DFT results

Q: What does DFT (PBEsol) give for NiCu₃Mo₂ in P6̄m2?
A: The B0 is 206 GPa.

Task: estimate the DFT (PBEsol) result for Y2MoAl3 in R-3m.
Answer: B0 99 GPa

Q: What does HSE06 hybrid DFT give for AlTiIrNb in F4̄3m (remark: not the ground state)?
A: The B0 is 196 GPa.

Q: What does PET-OMat-S (machine-learned potential) give for Na2LiSbS4 in P-42m?
A: The B0 is 8 GPa.

Q: What does DFT (PBEsol) give for PtRhRuV in Pmmm?
A: The B0 is 300 GPa.

Task: estimate the r2SCAN meta-GGA result for MgZrIrAl in F-43m.
Answer: B0 151 GPa

Task: estimate the DFT (PBEsol) result for Rb3O4F in I4/mmm.
Answer: B0 24 GPa

Task: estimate the MACE-MPA-0 (machine-learned potential) result for Zn₃CrZr₂ in R3̄m.
Answer: B0 93 GPa

Task: estimate the PET-OMat-S (machine-learned potential) result for Mg₂BaS₃ in P3̄m1.
Answer: B0 58 GPa

Task: estimate the DFT (PBEsol) result for MgLa2HfO6 in R3.
Answer: B0 113 GPa

Q: What does DFT (PBEsol) give for ZrBe₅ in P6/mmm?
A: The B0 is 130 GPa.

Task: estimate the HISS result for cubic perovskite VCsF₃.
Answer: B0 73 GPa

Task: estimate the PET-OMAD-S (machine-learned potential) result for AuGaSiSe4 in I-4.
Answer: B0 39 GPa

Task: estimate the HSE12 result for Sc₃S₂ in R3̄m.
Answer: B0 93 GPa

Q: What does PET-MAD-S 1.6 (machine-learned potential) give for ZrNbCSn in P-3m1?
A: The B0 is 116 GPa.

Q: What does DFT (PBEsol) give for PtV₇ in I4/mmm?
A: The B0 is 221 GPa.